Simulation summary

With DFT (LDA), we obtain for zincblende GaN containing substitutional Zn (2.08 at.%, cation basis) and O (2.08 at.%, anion basis) (unstressed, disorder represented by a single Ga47ZnN47O quasirandom cell) (remark: the same calculation in HSE06 missed its lab check) a calculated Eg (counting any defect levels) of 1.83 eV.